{"formula": "C10H8Br2Cl2CuN2", "sg": "P21/c", "xc": "r²SCAN+rVV10 shifted to the HSE06 gap", "direct absorption onset at α = 1 μm⁻¹ [eV]": 3.86, "calculated absorption threshold measured from the band-gap energy [eV]": 0.59, "direct absorption onset at α = 10 μm⁻¹ [eV]": 4.94, "589 nm absorption coefficient due to k-conserving transitions [per μm]": 0.00, "theoretical maximum power conversion efficiency of a 0.5 μm thick solar cell from direct absorption [%]": 0.2}
{"formula": "MnPd₅Bi", "sg": "P4/mmm", "xc": "r2SCAN", "density of states at the Fermi energy including spin-orbit interaction [per eV per atom]": 0.36}
{"formula": "Y₂PdCuAl₄", "sg": "Amm2", "xc": "r2SCAN", "E_f [eV atom⁻¹]": -0.68}
{"formula": "ScMg₄", "sg": "I4/m", "xc": "r2SCAN", "Re εr at 633 nm wavelength": -7.0, "ε″(633 nm)": 19}
{"formula": "BaIrAs₂", "sg": "Cmcm", "xc": "r2SCAN", "calculated band gap in the presence of spin-orbit coupling [eV]": 0.00}
{"formula": "Hf4Ta2C3As3", "sg": "C2/c", "xc": "r2SCAN", "E_f [eV atom⁻¹]": -0.99}
{"formula": "Sc3Ru2Au", "sg": "P4/mmm", "xc": "r2SCAN", "bulk modulus B [GPa]": 139}
{"formula": "La₂PtAl₆", "sg": "P3̄m1", "xc": "r2SCAN", "per-atom electron population of the occupied La(5d) states": 2.5, "centroid of the occupied La 5d PDOS (EF = 0) [eV]": -2.31, "per-atom electron population of the occupied La(4f) states": 0.2, "centroid of the occupied La 4f PDOS (EF = 0) [eV]": -1.38, "per-atom electron population of the occupied Pt(5d) states": 9.0, "centroid of the occupied Pt 5d PDOS (EF = 0) [eV]": -4.03}
{"formula": "MgV₄S₈", "sg": "R3̄m", "xc": "r2SCAN", "atomic volume [Å³/atom]": 18.5}
{"formula": "Sc₄C₂SbTe", "sg": "P6̄m2", "xc": "r2SCAN", "per-atom electron population of the occupied Sc(3d) states": 1.8, "per-atom electron population of the occupied C(2p) states": 3.5, "centroid of the occupied C 2p PDOS (EF = 0) [eV]": -2.22, "per-atom electron population of the occupied Sb(5s) states": 1.7, "centroid of the occupied Sb 5s PDOS (EF = 0) [eV]": -9.61, "per-atom electron population of the occupied Sb(5p) states": 3.7}
{"formula": "Ba₂ScTaSe₆", "sg": "R3̄m", "xc": "r²SCAN+rVV10", "interband contribution to ε2 at 0.5 eV": 1.1, "interband contribution to ε2 at 0.75 eV": 2.9, "interband contribution to ε2 at 1 eV": 5.8, "interband contribution to ε2 at 1.25 eV": 9.8, "interband contribution to ε2 at 1.5 eV": 13, "interband contribution to ε2 at 2 eV": 8.6}
{"formula": "Ba₂CdPuS₅", "sg": "Cmc2₁", "xc": "r²SCAN+rVV10", "nearest-neighbour Cd–S distance [Å]": 2.44, "nearest-neighbour Pu–S distance [Å]": 2.62, "nearest-neighbour Ba–S distance [Å]": 3.08}